DFT results

Formula & Symmetry & Method & Electron effective mass [electron masses] \\
\hline
Na3Tb2DyS6 & C2/m & DFT (r2SCAN) & 0.54 \\
MgCuF$_5$ & Immm & DFT (r2SCAN) & 2.80 \\
WRb$_2$O$_4$ & C2/m & DFT (r2SCAN) & 0.56 \\
PaSrNaO$_4$ & Imma & DFT (r2SCAN) & 7.70 \\
Cs2Tl2ZnF6 & C2/m & DFT (r2SCAN) & 0.82 \\
CaB2O(OH)6·2H2O & P-1 & r²SCAN+rVV10 & 0.57 \\
Li2MgNiF6 & R3 & r²SCAN+U & 30.00 \\
URa$_2$O$_3$N & Immm & DFT (r2SCAN) & 0.98 \\
CsClO$_3$ & R3m & DFT (r2SCAN) & 1.60 \\
Mn$_2$O$_5$P & C2/c & r²SCAN+U & 5.80 \\
MnPbCs$_2$Br$_6$ & P$\bar{3}$m1 & r²SCAN+U+rVV10 & 1.40 \\
Be$_2$RaSi$_2$O$_7$ & Pmn2$_1$ & DFT (r2SCAN) & 0.41 \\
CrLa$_2$CaO$_6$ & P$\bar{1}$ & r²SCAN+U & 2.30 \\
yellow-phase SnRbI$_3$ & - & r²SCAN+rVV10 & 0.58 \\
MnNaSi$_2$O$_6$ & C2/c & r²SCAN+U & 1.90 \\
ScAu$_3$O$_6$ & P$\bar{1}$ & DFT (r2SCAN) & 2.20 \\